DFT results

Ga2Si2O7 [P-1] by r2SCAN -> ΔHf -2.56 eV/atom
Th6K7F31 [R3] by r2SCAN -> ΔHf -4.07 eV/atom
Mn5Ca2Ba7O20 [C2] by r2SCAN+U -> ΔHf -2.64 eV/atom
KSn2SbSe6 [P-31m] by r2SCAN -> ΔHf -0.58 eV/atom
CuCsSeS3 [P2_13] by r2SCAN+rVV10 -> ΔHf -0.50 eV/atom
OsReTa2HfB2 [Amm2] by r2SCAN -> ΔHf -0.71 eV/atom
LaB2N3 [P21] by r2SCAN -> ΔHf -1.43 eV/atom
Cu2Lu2O5 [Pna2_1] by r2SCAN -> ΔHf -2.45 eV/atom
SnAl2O5 [P2/m] by r2SCAN -> ΔHf -2.68 eV/atom
Sc2SeS [P6_3/mmc] by r2SCAN -> ΔHf -2.02 eV/atom
Ti5SnTe2 [I4/mcm] by r2SCAN+rVV10 -> ΔHf -0.51 eV/atom
spinel Rh2MgO4 by r2SCAN -> ΔHf -1.51 eV/atom
MgTe9 [C2] by r2SCAN -> ΔHf -0.17 eV/atom
Zn3GeP2Se2 [I-42d] by r2SCAN+rVV10 -> ΔHf -0.54 eV/atom
orthorhombic BiSbSe3 by r2SCAN+rVV10 -> ΔHf -0.36 eV/atom
ZnPdAs [F-43m] by r2SCAN -> ΔHf -0.30 eV/atom
orthorhombic CaZrO3 [Pnma] by r2SCAN -> ΔHf -3.60 eV/atom; vs expt.: formation enthalpy = -1765.2 kJ/mol (298 K)
WMgCaBaN4 [P2_1/c] by r2SCAN -> ΔHf -1.12 eV/atom
In9Ag2Eu3 [Immm] by r2SCAN -> ΔHf -0.45 eV/atom
CsInSb3As [Pnma] by r2SCAN -> ΔHf -0.38 eV/atom
AlGa2LiTe3 [P2/c] by r2SCAN+rVV10 -> ΔHf -0.56 eV/atom
LiTiO5P [Pnma] by r2SCAN -> ΔHf -2.84 eV/atom
Os3Ru2Re9W [P-62m] by r2SCAN -> ΔHf -0.03 eV/atom
CuSi2BS6 [I-42d] by r2SCAN+rVV10 -> ΔHf -0.62 eV/atom
Cr3Y2O12 [C222] by r2SCAN -> ΔHf -2.41 eV/atom
SnHgSrBa [P4/nmm] by r2SCAN -> ΔHf -0.75 eV/atom
HfPb4S6 [R-3c] by r2SCAN+rVV10 -> ΔHf -0.90 eV/atom
Ru4Co2V2Ta3TiCaSb7 [P1] by r2SCAN -> ΔHf -0.35 eV/atom
Nb3Ta10HfC7 [P3] by r2SCAN -> ΔHf -0.68 eV/atom
AlNb2SiAs2 [P-4m2] by PBEsol -> ΔHf -0.56 eV/atom
α-Al2O3 by r2SCAN -> ΔHf -3.31 eV/atom; vs expt.: formation enthalpy = -1675.7 kJ/mol (corundum, single crystal, 298.15 K, combustion calorimetry)
Pb2In2S5 [C2/m] by r2SCAN -> ΔHf -0.69 eV/atom